Computed values

Cd3SbBr3 (Pm, #6)
functional: GW (G0W0@r2SCAN)
calculated band gap: 1.69 eV

YCu3Ge (P4mm, #99)
functional: r2SCAN
calculated band gap: 0.00 eV

VIrGe (F-43m, #216), lattice parameters set to VCoGe values
functional: PBE0-1/3
calculated band gap: 2.32 eV

TiSiTa2C4 (P2/m, #10), lattice parameters set to TiAlTa2C4 values
functional: r2SCAN+D3(BJ)+SOC
calculated band gap: 0.00 eV